indium gallium zinc oxide (ZnInGaO4) (R3m), Pt_Zn; r2SCAN with HSE06 band edges; ZPL (e⁻ capture at q = +2) 1.65 eV; d_FC (electron capture, initial charge state +2) 1.00 eV; mean energy of the phonons coupled to electron capture by a center of charge +2 52 meV; configuration-coordinate crossing-point barrier for electron capture by the +2 charge state 0.11 eV; 300 K emission peak width (FWHM) for capture of a CBM electron by the +2 charge state 0.61 eV
gallium nitride (GaN), Ar_i; DD-RSH-CAM (remark: the carriers may be the host's own; a lower state may be missing; this method missed its lab check on levels); 300 K emission peak width (FWHM) for capture of a VBM hole by the 0 charge state 0.61 eV
polar orthorhombic (Pca21) ZrO2 with Ba on 3.12% of the cation sites and compensating vacancies on 1.56% of the O sites, clamped to the polar phase's (111) plane at +1% biaxial strain, in its own lowest orientation, one quasi-random Zr31BaO63 cell; HSE06 on r2SCAN+rVV10 geometries (remark: not checked against measurements); total energy difference with respect to the Pca2_1 ferroelectric film 0.0 meV per formula unit
MgO (Fm-3m), interstitial Fe, charge +1, 3 unpaired electrons, no free-carrier scattering; HSE06 (partly with r2SCAN force constants) + T-matrix and Boltzmann transport (remark: the same calculation in r2SCAN missed its lab check on dopants that give free carriers; the defect's scattering is probably a little low; leaves out scattering by the defect's spin or reorientation; rough, as an atom is too loosely held to be harmonic); lattice contribution to the thermal conductivity at 300 K with 1 × 10¹⁷ defects per cm³ 54.8 W/(m·K); κ_L at 300 K with 1 × 10¹⁸ defects/cm³ 54.4 W/(m·K); lattice thermal conductivity at 300 K for a defect concentration of 1 × 10¹⁹ cm⁻³ 50.4 W/(m·K); 300 K lattice thermal conductivity at a defect density of 1E20 cm-3 31.7 W/(m·K); 300 K lattice thermal conductivity at a defect density of 1E21 cm-3 9.80 W/(m·K)
gaseous HfCp, name: (cyclopentadienyl)hafnium; r2SCAN-D4//ωB97X-D3(BJ) (remark: not checked against measurements; more diffuse functions might bind the anion more); adiabatic EA 0.54 eV; vertical detachment energy (VDE) of the anion 0.49 eV
zinc blende AlN with Hf on 12.5% of the cation sites and compensating vacancies on 4.17% of the cation sites, stress-free, one quasi-random Al40Hf6N48 cell; PBEsol (remark: not checked against measurements); a 4.434 Å
a free-standing (001) film of 6 cation layers cut from monoclinic (P21/c) HfO2, with 3 H2O taken up on each face per 26 Å² cell; HSE06 on r2SCAN+rVV10 geometries (remark: the same calculation in r2SCAN+rVV10 missed its lab check); surface energy σ (mean of both faces, relative to the crystal and free H2O at 0 K) -0.30 J m⁻²; ΔE_ads per H2O vs. the bare slab (exothermic if negative) -1.047 eV
RuO4 on pristine cubic (bixbyite) In2O3(111), intact molecule, surface coverage 0.56 nm^-2; HSE06-D3//r2SCAN+rVV10 (remark: not checked against measurements; the gap nearly closes, so it's sensitive to the cell and method); electronic adsorption energy ΔE_ads, exothermic negative -1.03 eV
KAu3Sn3 (Pmmn), r2SCAN structure, axes a < b < c; HSE06 + Boltzmann transport with a constant mean free path (remark: the same calculation in r2SCAN missed its lab check); n_H(295 K) from the magnitude of the mean Hall coefficient 5.04 ×10²² cm⁻³; Hall mobility per nm of mean free path at 295 K 0.619 cm²/(V s)
amorphous Si3N4 with surface densities of 4.3 NH2 and 4.3 NH per nm², reaction [CHO2]* + MoO2Cl2 → Cl* + [CHO2]MoO2Cl at a full inhibitor layer of HCOOH (bound by HCOOH + NH2* → CHO2* + NH3; 4.3 per nm²), less one molecule per cell,, lateral cell area: 1.16 nm²; ωB97M-V//r2SCAN+rVV10 (remark: not checked against measurements; its edge-sharing tetrahedra may be unusually reactive; one patch of a glass that a learned potential made; the separated products may be too high; the slab has a lower form); overall energy change of reaction from isolated reactants to isolated products 0.56 eV
aluminum nitride (AlN) (P63mc), ordered alloy with cadmium at a site fraction x = 1/8 on the aluminum sublattice, hexagonal wurtzite, P3m1-symmetric Al7CdN8 cell with no net charge, stretched along [0001], free of lateral and shear stress; r2SCAN; tensile Cauchy stress σ at a strain of 1% 2.64 GPa; tensile Cauchy stress σ at a strain of 2.5% 6.61 GPa; tensile Cauchy stress σ at a strain of 5% 14.3 GPa; tensile Cauchy stress σ at a strain of 7.5% 22.2 GPa; tensile Cauchy stress σ at a strain of 10% 29.0 GPa; tensile Cauchy stress σ at a strain of 12.5% 33.4 GPa
Al-doped 180° (110) domain wall (Al on the Hf site) in the polar orthorhombic Pca2_1 phase of HfO2, with the tetragonal pattern reversed and the polar layers in register, charge -1, defect at (0, 0, 0) of the non-polar parent's cell, one defect per 73 Å² of wall, wall moving with oxygen crossing the cation plane; r2SCAN on r2SCAN+rVV10 geometries (remark: not checked against measurements; depends on the cell's width; a lower path may be missing; uncorrected for its images' field, which can attract the wall); barrier to the wall stepping through the defect in the more favorable direction 0.326 eV; domain-wall step barrier through the defect, harder direction 0.503 eV; largest overall uphill energy for the domain wall to get past the defect, easier of the two directions 0.478 eV; highest overall energy barrier for domain-wall motion past the defect in the harder direction 0.503 eV
iridium (Ir) (Fm-3m), suspended 1.69 nm diameter [110]-oriented nanowire, 43 atoms per unit cell; PBEsol on rescaled r2SCAN geometries (remark: not checked against measurements); E − E_bulk per atom at 0 K 0.649 eV atom⁻¹; energy relative to bulk, normalised to the nominal surface area (T = 0 K) 3.12 J m⁻²
N on O's site with added F near the interface of amorphous Al2O3 on amorphous InGaZnO4, 6.5 Å into the amorphous InGaZnO4 from interface 1; r2SCAN (remark: one site in one model; includes a wider rearrangement of the stack; not checked against measurements); E_b (positive if bound) vs. interstitial F 6.3 Å into amorphous InGaZnO4, E_F at the conduction band minimum of amorphous InGaZnO4 -0.39 eV
first intermediate in the aqueous cleavage of the Si-O bond of Si(OSiH3)2F-OSiH3 (a cluster model of SiO2) by water (helped by H2PO4⁻), 3 further explicit waters, etchant at 1 mol/L, associative path; at this point: adduct; B3LYP-D4/C-PCM; Si–O(leaving group) distance 1.670 Å
the gas-phase addition OsO4 + H2 → OsH(O)3(OH); transition-state theory with Eckart tunneling on r2SCAN-D4//ωB97X-D3(BJ) (remark: not checked against measurements; may be far slower at low pressure); log₁₀ of the second-order rate constant (cm³ molecule⁻¹ s⁻¹) in the infinite-pressure limit at 100 °C -39.4; log₁₀ of the second-order rate constant (cm³ molecule⁻¹ s⁻¹) in the infinite-pressure limit at 200 °C -34.2; log₁₀ of the second-order rate constant (cm³ molecule⁻¹ s⁻¹) in the infinite-pressure limit at 300 °C -30.4; log₁₀ of the second-order rate constant (cm³ molecule⁻¹ s⁻¹) in the infinite-pressure limit at 400 °C -27.7
C vacancy near the interface of SiO2 on 4H-SiC(11-20), 0.8 Å into the 4H-SiC from interface 2, at a site bonded to 1 O + 3 Si; HISS (remark: one site in one model; a metastable level in HSE06; the defect moves or rebonds away from this site; the same calculation in HSE06 missed its lab check); position of the +2/+1 charge transition level relative to the valence-band maximum of 4H-SiC 2.66 eV
rhombohedral BaTiO3 (R3m), Ge on Ti's site; HSE06 (remark: this charge state isn't settled); nearest-neighbour Ge–O distance, charge state +2 1.76 Å; distance of the Ge atom from the lattice site, charge +2 0.27 Å; nearest-neighbour Ge–O distance, charge state 0 1.87 Å; distance of the Ge atom from the lattice site, charge 0 0.08 Å; nearest-neighbour Ge–O distance, charge state -2 1.95 Å; distance of the Ge atom from the lattice site, charge -2 0.23 Å
clean (110) facet of Mo, reaction Mo(CO)6 → Mo(CO)5* + CO* at a full inhibitor layer of 2,2,6,6-tetramethyl-3,5-heptanedione (enol) (bound by Hthd → C11H19O2* + ½ H2; 1.3 per nm²), lateral cell area: 1.54 nm²; rev-vdW-DF2//r2SCAN+rVV10 (remark: not checked against measurements; from a constrained structure, not a true saddle; the top may be a constrained point on the way into the layer); transition-state energy referenced to the reactants at infinite separation -0.17 eV; change in transition-state energy due to the inhibitor (inhibited − uninhibited, most favorable site on each) 4.45 eV
α-quartz silica (P3221), C_O, charge +1, spin 1/2, about C1 symmetry, nucleus: Si with 4 O at 1.59 to 1.67 Å, 2.84 Å from the atom with the most spin; r2SCAN on HSE06 geometries (remark: this charge is never the stable one); spin-up minus spin-down electron count in the atom's Voronoi cell 0.008 electrons
Pd at the coincidence interface of Cu(111) with cubic (3C) SiC(111) terminated by Si, solute coverage 1 atom per 0.72 nm², 13:9 coincidence cell, 13.9° rotation, SiC strained -1.4% and -1.4%; r2SCAN (remark: not checked against measurements; an idealized interface, with no sites tried inside the SiC; the conductor would break within itself first; includes a transfer of charge that parted faces wouldn't have); ΔE_seg^s, bulk Cu substitutional site → SiC fracture surface (negative if segregation is favored) -0.46 eV
o-RuScSi, single-crystalline, specularity parameter p = 0, average over crystal orientations; r2SCAN with spin–orbit coupling + a Boltzmann size-effect model (remark: not checked against measurements; its bulk resistivity comes from a calculation that missed its lab check); resistivity of a 5 nm wide square wire at 295 K 120 uOhm cm; resistivity of a 10 nm wide square wire at 295 K 103 uOhm cm; resistivity of a 20 nm wide square wire at 295 K 95.0 uOhm cm; resistivity of a 50 nm wide square wire at 295 K 90.4 uOhm cm
an isolated pair of neutral H and Pb atoms, lowest electronic state found, relative to the separate atoms; scalar-relativistic LDA (remark: not checked against measurements); interatomic potential energy U(r) at r = 0.07 Å 8794.2 eV; interatomic potential energy U(r) at r = 0.1 Å 5001.9 eV; interatomic potential energy U(r) at r = 0.125 Å 3409.9 eV; interatomic potential energy U(r) at r = 0.15 Å 2428.5 eV; interatomic potential energy U(r) at r = 0.2 Å 1353.5 eV; interatomic potential energy U(r) at r = 0.25 Å 837.6 eV
H-free amorphous silicon oxycarbide with 9 at.% C (Si42C10O64 model), one CH4 molecule; transition-state theory on r2SCAN+rVV10 (remark: not checked against measurements; the glass is a bond-switching model; uncertain by an order of magnitude or more; a real film may be far more permeable); dilute-gas permeability at 200 °C (log10 of the value in mol/(m s Pa), median of 5 cells) -29.2; dilute-gas permeability at 400 °C (log10 of the value in mol/(m s Pa), median of 5 cells) -25.1; dilute-gas permeability at 900 °C (log10 of the value in mol/(m s Pa), median of 5 cells) -20.7